DFT results

r2SCAN+U+rVV10 run on In₂TiF₈ in C2/m finished: first-neighbor distance r(Ti–F) = 1.87 Å, first-neighbor distance r(In–F) = 2.02 Å
r2SCAN run on Zr2Ir3Ga in P63/mmc finished: first-neighbor distance r(Ir–Ga) = 2.53 Å, first-neighbor distance r(Zr–Ir) = 2.87 Å
r2SCAN+rVV10 run on Ag₄ICl₃ in I4̄2m finished: first-neighbor distance r(Ag–Cl) = 2.58 Å, first-neighbor distance r(Ag–I) = 2.80 Å
r2SCAN+U run on Ba4UPu3O12 in P-1 finished: first-neighbor distance r(U–O) = 2.13 Å, first-neighbor distance r(Pu–O) = 2.17 Å, first-neighbor distance r(Ba–O) = 2.77 Å